Crystal & Space group & Case & Theory & Mean nearest-neighbour distance [Å] & Average Pb-site bond length (12 nearest neighbors) [Å] \\
\hline
CoLa2PbSrTe2O12 & R3 & on the lattice of BaSrLa2CoTe2O12 & HSE06 hybrid DFT & 2.057 & 2.990 \\